DFT results

ordered In0.75Al0.25Sb (Cm), P(Sb) center (site 6 of 8), sublattice concentration 1/16; GW (G0W0 from r²SCAN); calculated max. energy gap near E_F 0.580 eV; calculated occupied-unoccupied gap 0.580 eV